Calculated properties

Task: estimate the r²SCAN+rVV10 result for orthorhombic AgAlSeS (Pmm2).
Answer: formation energy per atom -0.76 eV atom⁻¹

Task: estimate the r²SCAN+rVV10 result for monoclinic Na₃Mg₂SbS₆ (C2/m).
Answer: formation energy per atom -1.21 eV atom⁻¹